{"formula": "H-terminated Ge(110) surface, one H atop each top Ge atom, after Cl substitution of 8.8 H nm⁻²", "case": "in-plane supercell area: 1.36 nm2", "xc": "r2SCAN+rVV10", "remark": "from a provisional projection", "back-bond strength as mean ICOHP before modification, Ge–Ge bonds that stay intact at surface Ge bonding to 1 added Cl [eV]": -5.32, "⟨ICOHP⟩ of intact Ge–Ge backbonds, after modification, surface Ge with 1 added Cl [eV]": -5.35}
{"formula": "reaction Ir(EtCp)(chd)(g) + 9/2 CH3OH(g) → Ir(s) + 13/2 C2H4(g) + 9/2 HCHO(g)", "case": "chd: 1,3-cyclohexadiene", "xc": "r2SCAN+rVV10//rev-vdW-DF2", "remark": "this method missed its lab check, putting depositions too far uphill", "ZPE-uncorrected reaction energy (electronic energies only) [eV]": 7.10, "Gibbs free energy of reaction at 200 °C and 1 bar partial pressure of each gas [eV]": 1.92, "Gibbs free energy of reaction at 300 °C and 1 bar partial pressure of each gas [eV]": 1.01, "Gibbs free energy of reaction at 400 °C and 1 bar partial pressure of each gas [eV]": 0.10}
{"formula": "adatom-reconstructed clean Si(111)-2×2", "case": "reaction Si2Cl6(g) → Si2Cl5* + Cl* (dissociative adsorption; Si2Cl5 goes to the Si rest atom and Cl to the Si adatom) at an adatom and the nearest rest atom (bare Si and bare Si), 1.54 nm² simulation cell", "xc": "r2SCAN+rVV10", "d(Si–Si) at the TS (bond formed) [angstrom]": 2.97, "R(Cl-Si) in the transition-state geometry, new bond [angstrom]": 4.42, "TS bond length of the Si–Cl bond that is cleaved [angstrom]": 2.08, "lower bound on ν‡ (imaginary mode, absolute value) [cm-1]": 47}
{"formula": "α-quartz SiO2(0001) at a coverage of 9.7 F nm⁻²", "case": "etch step (*O)SiF3 + ClF3(g) → *OClF2 + SiF4(g) (ClF3 breaking the last Si-O back bond; once the site has reacted with 1 HF), lateral cell size: 1.44 nm²", "xc": "RPBE//r2SCAN+rVV10", "remark": "not checked against measurements", "binding energy of the reactant to the surface (negative if bound) [eV]": 0.20, "relative energy of the separated products (separated reactants = 0) [eV]": -0.23, "ΔE on going from isolated reactants to isolated products at the preferred site among those tested [eV]": -0.12, "E(adsorbed products) − E(separated reactants) [eV]": 0.37}
{"formula": "bare α-Al2O3(0001)", "case": "etch step HBr(g) → Br (on 1 Al) + H (on 1 O), with the surface's O-Al and O-Al formed (HBr splitting its H-Br bond, starting over Al and O), 1.37 nm² cell", "xc": "RPBE//r2SCAN+rVV10", "remark": "not checked against measurements", "reaction energy with the separated reactants as the zero of energy [eV]": -1.62, "relative energy of the most energetically favourable product found for the same dissociation (separated reactants taken as zero, bonding possibly unlike that in the equation) [eV]": -1.79}
{"formula": "β-Si3N4(0001) functionalized with NH2 at 6.0/nm² and NH at 6.0/nm²", "case": "band of the antisymmetric Si-N stretch of N bonded to Hf and three Si (mixed with the skeletal bend at Si bonded to four N; the higher in wavenumber of 2 such; 4 modes per cell) at the reacting site after the step N-Hf(NH2)(NMe2)2* + NH3 → N-Hf(NH2)2(NMe2)* + HNMe2 (earlier: Hf(NMe2)4 binds at N-H and loses NMe2 as HNMe2, then NH3 replaces the grafted group's NMe2 with NH2, releasing HNMe2), slab model with a cell area of 1.5 nm²", "xc": "PBEsol", "remark": "not checked against measurements; another conformer than in r2SCAN+rVV10; the product may have lower forms", "per-cell infrared absorption intensity for light polarized normal to the surface [km/mol]": 130}
{"formula": "amorphous mixed oxide of indium, gallium and zinc in the atomic proportions 2:3:1", "case": "O atom (bonded to 2 In and 1 Ga; to 3 In and 1 Ga without the defect; 3.42 Å from the defect) at interstitial H (charge -1; as a hydroxyl; nearest metals Zn at 2.4 Å, Ga at 2.6 Å, In at 2.7 Å, In at 2.8 Å and Ga at 3.0 Å)", "xc": "HSE06 on r2SCAN geometries", "remark": "such values missed their lab check; a learned potential made the glass; it may ionize in a larger cell; metals trap two of the electrons, and in HSE06 such forms are almost never as stable as charge +1", "¹⁷O quadrupolar coupling constant C_Q [MHz]": 3.34}
{"formula": "amorphous mixed oxide of indium, gallium and zinc in the atomic proportions 3:2:1", "case": "O atom (of a hydroxyl; neighbours Ga at 2.04 Å (which has 5 O), In at 2.23 Å (6 O), In at 2.32 Å (6 O); H at 0.969 Å; 0.97 Å from the defect) at interstitial H (charge -1; as a hydroxyl; nearest metals Ga at 2.5 Å, In at 2.7 Å, In at 2.9 Å, In at 2.9 Å and In at 3.0 Å)", "xc": "r2SCAN ΔSCF", "remark": "a learned potential made the glass; it may ionize in a larger cell; metals trap two of the electrons, and in HSE06 such forms are almost never as stable as charge +1; includes a lasting rearrangement of the glass; without the cell's charged background, about 0.2 eV higher per unit of positive charge", "O 1s XPS binding energy shift vs. the mean over O atoms in the defect-free film [eV]": 1.75}
{"formula": "zinc-blende GaAs", "sg": "F-43m", "case": "Cu on Ga's site next to S on As's site, charge -1, C3v symmetry, atom: the defect's S, with 1 Cu and 3 Ga as neighbours", "xc": "HSE06 at r2SCAN's lattice", "Einstein frequency along the stiffest axis (all other atoms fixed, 64-site supercell, single k-point) [cm-1]": 263}
{"formula": "an O vacancy with added S near the interface of amorphous Al2O3 on amorphous InGaZnO4", "case": "5.1 Å into the amorphous Al2O3 from interface 1", "xc": "HISS", "remark": "one site in one model; the passivant doesn't stay bonded at the defect; the defect moves or rebonds away from this site; includes a wider rearrangement of the stack; an unsure charge correction; the same calculation in HSE06 missed its lab check", "thermodynamic transition level ε(+6/+4) relative to the valence band maximum of amorphous InGaZnO4 [eV]": 1.75}
{"formula": "amorphous mixed oxide of indium, gallium and zinc in the atomic proportions 3:1:1", "case": "O atom (of a hydroxyl; neighbours In at 2.10 Å (which has 6 O), In at 2.11 Å (5 O), In at 2.25 Å (6 O); H at 0.991 Å; 0.99 Å from the defect) at interstitial H (charge +1; as a hydroxyl; nearest metals In at 2.3 Å, In at 2.6 Å, In at 2.7 Å, In at 2.9 Å and In at 3.3 Å)", "xc": "LAK on r2SCAN geometries", "remark": "such values missed their lab check; a learned potential made the glass; includes a lasting rearrangement of the glass", "¹⁷O quadrupolar coupling constant C_Q [MHz]": -5.11, "electric field gradient asymmetry parameter": 0.26}
{"formula": "amorphous Ga-Zn-O with Ga:Zn = 1:1", "case": "O atom (of those within 4 Å) whose 1s level changes most at an O vacancy holding one H (charge -1; with two electrons trapped on metals)", "xc": "HSE06 on r2SCAN geometries", "remark": "such values missed their lab check; a learned potential made the glass; some sites may ionize in a larger cell; some sites aren't minima in HSE06; some sites include a lasting rearrangement of the glass", "¹⁷O quadrupole coupling constant magnitude C_Q averaged over the 3 sites where the ¹⁷O bonds to 3 Ga [MHz]": 5.15, "¹⁷O NMR quadrupolar coupling magnitude abs(C_Q), averaged over the 7 sites with 1 O–Ga and 2 O–Zn bonds each [MHz]": 4.87}
{"formula": "CH3F on the Si-terminated ZrSi2(021) surface (axes c < a < b)", "xc": "detailed balance with unit sticking on rev-vdW-DF2", "remark": "this method missed its lab check on binding energies", "log10(k_d/s⁻¹) for desorption at 200 °C": 12.3, "log10(k_d/s⁻¹) for desorption at 300 °C": 12.6, "log10(k_d/s⁻¹) for desorption at 400 °C": 12.8}
{"formula": "clean m-HfO2(001)", "case": "Hf atom (bonded to 3 N and 5 C, and to 2 O of the surface) of intact adsorbed HfCp(NMe2)3, surface concentration Γ = 0.95 nm⁻²", "xc": "PBEsol ΔSCF on r2SCAN+rVV10 geometries", "remark": "its lab check passed, but had no case like this; the surface is metastable, as it has a lower form; partly dissociated, with a bond stretched by over 18%; its calibration, in a metal, may not carry over; a bond of the surface opens; less sure for a transition metal in a compound", "Hf 4f7/2 BE (vs. E_vac of the adsorbate-free surface, one-point calibration to experiment) [eV]": 21.05}
{"formula": "cubic Sc2O3", "sg": "Ia-3", "case": "complex formed by Sc-site Zr and Sc-site Zr (Zr_Sc–Zr_Sc), charge -2, on the Sc site with 6 O at 2.08 to 2.16 Å, atom: O with 2 Sc at 2.01 to 2.15 Å and 2 Zr at 2.04 to 2.14 Å, 2.0 Å from the defect", "xc": "r2SCAN", "ground-state Bader charge of O [e]": -1.39, "change in O Bader charge relative to the perfect crystal [e]": -0.01}
{"formula": "O vacancy with added H and OH near the interface of SiO2 on Si(001) (model 3)", "case": "1.8 Å into the a-SiO2 from interface 1", "xc": "HSE06", "remark": "one site in one model; a lower structure may be missing; its depth differs with its charge; not checked against measurements", "ΔE of passivation with H2 and O2 molecular references at E_F = E_midgap(Si), negative = exothermic [eV]": -4.05, "passivation reaction energy (negative if exothermic) from H2O (Fermi level at mid-gap of Si) [eV]": -1.44}
{"formula": "NiAl(110) with 4.3 Br per nm² on its terrace", "case": "etch step *NiBr + *Br → NiBr2(g) (the Ni is an adatom, and takes Br from the terrace), in-plane supercell area: 0.92 nm2", "xc": "RPBE//r2SCAN+rVV10", "remark": "not checked against measurements; the open-shell product is less sure", "ΔE_r for forming the separated products [eV]": 1.66, "energy to desorb the gaseous product from its lowest-energy adsorbed form found [eV]": 1.80}
{"formula": "reaction Ni(CH2CHCH2)(Cp)* → Ni(CH2CHCH2)* + (Cp)* on Si-terminated NiSi2(111) precovered with 5.2 CH3 per nm²", "case": "periodic surface cell of 1.15 square nanometres", "xc": "harmonic transition-state theory on optB88-vdW//rev-vdW-DF2", "remark": "the same calculation in rev-vdW-DF2 missed its lab check on clean surfaces' barriers; DFT didn't follow the whole path; may be too fast, as any rise to the separated fragments isn't counted", "log₁₀ of the forward rate constant k_f (s⁻¹) at 200 °C": 7.3, "log₁₀ of the forward rate constant k_f (s⁻¹) at 300 °C": 8.5, "log₁₀ of the forward rate constant k_f (s⁻¹) at 400 °C": 9.3, "decadic logarithm of the reactive sticking coefficient at 300 °C in the absence of blocking by the layer": -3.3}
{"formula": "shorted thin-film capacitor of wurtzite-structured Al0.67Sc0.33N(0001) with Ti-terminated TiN(111) as top and bottom electrodes", "case": "8 cation planes thick, ordered alloy with zigzag chains of the rarer cation, rock-salt TiN strained to fit the film, single domain, with Ga in place of all the outermost cations at its top interface", "xc": "PBEsol with a finer k-mesh on r2SCAN+rVV10 geometries", "remark": "not checked against measurements; the electrode is strained by up to 5.6%; an interface reacted", "[E(P↑) − E(P↓)]/A [J/m2]": -1.46}
{"formula": "Al0.75Sc0.25N:Mg,Si (4.17 and 4.17 cat%, respectively), layered hexagonal structure with the layers fixed flat", "case": "zero stress, one Al32Sc12Si2Mg2N48 special quasirandom structure (SQS)", "xc": "r2SCAN+rVV10", "crystal volume per cation-sublattice site [Å^3]": 21.22, "c/a lattice parameter ratio": 1.249}
{"formula": "amorphous mixed oxide of indium, gallium and zinc in the atomic proportions 5:1:3", "case": "O atom (bonded to 3 In and 1 Zn; 3.57 Å from the defect) at interstitial H (charge -1; as H on metal; nearest metals In at 1.8 Å, In at 1.9 Å, Zn at 2.8 Å, Ga at 2.9 Å and Zn at 3.2 Å)", "xc": "r2SCAN", "remark": "not checked against measurements; a learned potential made the glass; usually not the lowest form at this charge; without the cell's charged background, about 0.2 eV higher per unit of positive charge; with the core hole its sign may differ", "initial-state O 1s core-level shift (CLS) from the mean O binding energy in the defect-free film [eV]": -0.15, "O 1s BE shift (initial state only, same atom, defective minus pristine) [eV]": -0.06}
{"formula": "amorphous In-Ga oxide (In:Ga = 1:5)", "case": "O atom (bonded to 3 Ga; 3.07 Å from the defect) at an O vacancy (charge +2; the missing O was bonded to 3 Ga; nearest metals Ga at 1.9 Å, Ga at 1.9 Å, Ga at 2.0 Å, Ga at 3.5 Å and Ga at 3.6 Å)", "xc": "r2SCAN", "remark": "such values missed their lab check; a learned potential made the glass", "¹⁷O quadrupolar coupling constant C_Q [MHz]": 6.13, "electric field gradient asymmetry parameter": 0.86}
{"formula": "clean Al(111)", "case": "Cl atom (in BCl2; bonded to B, and to Al of the surface) of the adsorbed product of the step BCl3 → BCl2* + Cl*, surface concentration Γ = 0.91 nm⁻²", "xc": "PBEsol ΔSCF on r2SCAN+rVV10 geometries", "remark": "not checked against measurements; the product may have lower forms", "ΔBE(Cl 2p3/2) vs. Cl bonded to B in BCl3(g) (adsorbate-free surface work function Φ added) [eV]": -3.26}
{"formula": "amorphous LaAlO3", "case": "reaction La-O + CH3OH → La-OCH3 + H-O of one molecule with one La-O bond, at one 2.79 Å bond picked for a low transition state, with the attacked La bonded to 6 O, and the leaving O to 4 La at angles of 87°, 127° and 130° to the bond, before the molecule comes", "xc": "r2SCAN+rVV10", "remark": "a learned potential made the glass", "attacked-La Bader charge [e]": 2.12, "net Bader charge on the departing O [e]": -1.36}